Calculated properties

Task: estimate the HISS result for missing O atom near the interface of amorphous HfO2 with amorphous InGaZn4O7 (6.7 Å into the amorphous InGaZn4O7 from interface 1, total charge 0, reaction: the O vacancy + H2 → 2 H on its cations) (remark: one path at one site in one model; not checked against measurements).
Answer: forward barrier 1.48 eV, reverse barrier 0.79 eV and reaction energy (final less initial state) 0.69 eV

Task: estimate the rev-vdW-DF2 on r2SCAN+rVV10 geometries result for one Zr atom on defect-free freestanding single-layer 1T-SnS2 (remark: the same calculation in r2SCAN+rVV10 missed its lab check; may not be converged).
Answer: binding energy (at its deepest site, against the free atom, positive if bound) 9.08 eV and energy relative to the free atom (at the transition state for passing through) -5.52 eV

Task: estimate the DFT (r2SCAN) result for an O atom (bonded to 1 In and 2 Ga; 3.00 Å from the defect) at an O vacancy holding one H (charge +1; as H on metal; the missing O was bonded to 2 Ga and 1 Zn; nearest metals Ga at 1.9 Å, Zn at 2.4 Å, Ga at 2.9 Å, Ga at 3.0 Å and In at 3.5 Å) in InGaZnO4 in the amorphous state (remark: such values missed their lab check; a learned potential made the glass).
Answer: quadrupole coupling C_Q of ¹⁷O 3.55 MHz and field-gradient asymmetry η 0.36

Task: estimate the hybrid DFT (HSE06) result for Li2Ca2Ta3O10 in I4/mmm (r2SCAN structure).
Answer: ballistic conductance per area (across the (001) plane) 0.00525 ×10¹⁵ S/m², ballistic conductance per area (across the (100) plane) 0.205 ×10¹⁵ S/m², ballistic conductance per area (across the (110) plane) 0.208 ×10¹⁵ S/m², ballistic conductance per area (across the (101) plane) 0.203 ×10¹⁵ S/m² and ballistic conductance per area (across the (111) plane) 0.207 ×10¹⁵ S/m²

Q: What does optB88-vdW//r2SCAN+rVV10 give for the reaction BuSH → SBu* + H* (by S-H scission; BuSH = butanethiol) on clean Cu(100) (1.01 nm² cell) (remark: not checked against measurements)?
A: The reaction energy (from the separated reactants to the adsorbed products, with the surface annealed) is -1.86 eV.

Q: What does ωB97X-D3(BJ) give for gaseous RuF(OH)⁻ (quartet, anion of: fluoro(hydroxo)ruthenium)?
A: The Ru-F distance is 1.960 Å, the Ru-O distance is 1.966 Å and the F-Ru-O angle is 179 degrees.

Task: estimate the transition-state theory on r2SCAN+rVV10 result for the reaction SiCl2* → SiCl* + Cl* (decomposition of an adsorbed fragment; the group's Cl moves to a surface Ge atom that is bonded to its site) bridging neighbouring atoms of two dimers in one row (Ge and Ge) on otherwise bare Ge(001)-(2×1) (2.56 nm² cell) (remark: this method missed its lab check on barriers).
Answer: log10 of the rate constant of crossing the barrier in s⁻¹ (300 °C) 6.8, log10 of the rate constant of crossing the barrier in s⁻¹ (400 °C) 7.7 and log10 of the rate constant of crossing the barrier in s⁻¹ (500 °C) 8.3

Task: estimate the r2SCAN+rVV10 result for a 2-atom Ir cluster on β-Si3N4(10-10) with 4.5 NH2 and 4.5 NH per nm² (lowest flat-lying form) (remark: a lower flat form between the capping groups may have been missed).
Answer: shortest Ir-Ir distance within the cluster 2.26 Å, shortest distance to a surface N atom 2.07 Å, net Bader charge on the cluster -0.28 e, net Hirshfeld spin moment on the cluster 1.9 μB and adhesion energy against the free cluster frozen in this shape (positive if bound) 2.90 eV

Q: What does optB88-vdW//rev-vdW-DF2 give for the reaction RuH2(PF3)4* + H* → RuH(PF3)4* + H2* on Ru(0001) (remark: the same calculation in rev-vdW-DF2 missed its lab check; an adsorbed state has a lower form, perhaps behind a barrier; only an estimate, as no saddle converged; the top lies below the separated reactants or products)?
A: The activation barrier from the separately adsorbed reactants is -0.33 eV.

Task: estimate the rev-vdW-DF2 result for the reaction cyclo[CCHCHCHCHCH]* → cyclo[CCCHCHCHCH]* + H* on Rh(111).
Answer: C-H distance in the transition state (breaking bond) 1.47 Å, magnitude of the transition state's imaginary frequency (rigid slab) 640 cm-1, net Bader charge on the adsorbate in the transition state -0.22 e and zero-point correction to the forward barrier -0.12 eV

Q: What does ωB97M-V//ωB97X-D3(BJ) give for the AlH⁺ + NCO dissociation channel of isolated AlH(NCO)⁺ (remark: not checked against measurements)?
A: The dissociation energy at 0 K is 4.69 eV.

Q: What does B2GP-PLYP-D3(BJ)//ωB97X-D3(BJ) give for cleavage of the HfCl3–Cl bond in gas-phase HfCl4 (remark: not checked against measurements)?
A: The bond dissociation energy at 0 K is 5.25 eV.

Q: What does hybrid DFT (HSE06) give for O_i in γ-indium(II) selenide (with the pure elements as reservoirs) (remark: a lower state may be missing; not checked against measurements)?
A: The formation energy with Fermi level in mid gap is -1.48 eV, the most stable charge with Fermi level in mid gap is 0.00 e and the formation energy with Fermi level at valence band top (charge 0) is -1.48 eV.

Task: estimate the HSE06 ΔSCF on r2SCAN geometries result for Zn_Al in wurtzite aluminium nitride (charge -1, atom: Al with 4 N at 1.84 to 1.91 Å, 3.1 Å from the defect) (remark: such values missed their lab check, which had only other elements).
Answer: core-level Al 2p binding-energy shift (relative to the perfect crystal) -0.64 eV

Task: estimate the r2SCAN-D4//PBE0-D3(BJ) result for the gas-phase reaction Si(nBu)(NMe2)3 → SiH(NMe2)3 + C4H8 (C4H8: 1-butene) (remark: not checked against measurements).
Answer: activation enthalpy at 298 K (one step) 320.1 kJ/mol

Q: What does r2SCAN+rVV10 give for Hf0.75Zr0.25O2:Sr (6.25 cat%) in the monoclinic P21/c phase with compensating V_O on 3.12% of sites (stress-free, one quasi-random Hf23Zr7Sr2O62 cell) (remark: not checked against measurements)?
A: The Hill bulk modulus is 166 GPa and the Hill shear modulus is 92 GPa.